First-principles data

orthorhombic Cd2Sn2SeTe3 (space group #25) (+1.2% uniaxial deformation along [001]) was studied in rev-vdW-DF2, where its longest Sn–X distance (X = first-shell neighbor) equals 3.257 angstrom and its avg. transverse strain ε_T equals -0.324 %.
Within r2SCAN meta-GGA, orthorhombic SnPd2Ge (space group #31) (-3% uniaxial deformation along [100]) is found to have a longest Sn–X distance (X = first-shell neighbor) of 3.126 angstrom and an avg. transverse strain ε_T of 1.268 %.
orthorhombic SnSrS3 (space group #62) (+1.5% uniaxial deformation along [100]) was studied in DFT (PBEsol), where its longest Sn–X distance (X = first-shell neighbor) equals 2.625 angstrom and its avg. transverse strain ε_T equals -0.474 %.
Sn7ZnO8 (space group Cm) (-1% uniaxial strain along [100]) was studied in rev-vdW-DF2, where its longest Sn–X distance (X = first-shell neighbor) equals 2.403 angstrom and its avg. transverse strain ε_T equals 0.216 %.
Within DFT (PBEsol), Sn2GePb5 (space group Pmm2) (+1% biaxial strain in the (001) plane) is found to have a longest Sn–X distance (X = first-shell neighbor) of 2.930 angstrom and a strain along the (001) plane normal of -1.274 %.
orthorhombic SnGeO4 (space group #31) (+1.5% uniaxial deformation along [100]) was studied in DFT (PBE), where its longest Sn–X distance (X = first-shell neighbor) equals 2.095 angstrom and its avg. transverse strain ε_T equals -0.516 %.
orthorhombic SnRh2 (space group #62) (+1% uniaxial deformation along [010]) was studied in r2SCAN meta-GGA, where its longest Sn–X distance (X = first-shell neighbor) equals 2.943 angstrom and its avg. transverse strain ε_T equals -0.391 %.
Within r2SCAN meta-GGA, eta-AuSn4 (space group Ccce) (-0.75% biaxial strain in the (010) plane) is found to have a longest Sn–X distance (X = first-shell neighbor) of 3.063 angstrom and a strain along the (010) plane normal of 0.761 %.
Within DFT (PBEsol), Sn3Ge3Se3TeS2 (space group Amm2) (at 1.5 GPa) is found to have a longest Sn–X distance (X = first-shell neighbor) of 3.092 angstrom and a volumetric change of -2.877 %.
Within DFT (PBE), monoclinic SnGe2Si3N8 (space group #6) (-1% uniaxial deformation along [010]) is found to have a longest Sn–X distance (X = first-shell neighbor) of 2.026 angstrom and an avg. transverse strain ε_T of 0.163 %.
orthorhombic Sn8AuPd (space group #21) was studied in DFT (PBEsol), where its longest Sn–X distance (X = first-shell neighbor) equals 3.047 angstrom.
Within DFT (PBEsol), monoclinic SnZnCs6S6 (space group #8) (under biaxial strain of -2.4% in the (100) plane) is found to have a longest Sn–X distance (X = first-shell neighbor) of 2.420 angstrom and a strain along the (100) plane normal of 1.990 %.
Within DFT (PBEsol), HfSn2SiO8 (space group Cmmm) is found to have a longest Sn–X distance (X = first-shell neighbor) of 2.076 angstrom.
Within DFT (PBEsol), WVSn2S8 (space group C2/m) (-0.75% uniaxial strain along [010]) is found to have a longest Sn–X distance (X = first-shell neighbor) of 2.630 angstrom and an avg. transverse strain ε_T of 0.182 %.
Within DFT (PBE), orthorhombic SnSi3Ge4 (space group #38) (under biaxial strain of -1.2% in the (010) plane) is found to have a longest Sn–X distance (X = first-shell neighbor) of 2.603 angstrom and a strain along the (010) plane normal of 0.618 %.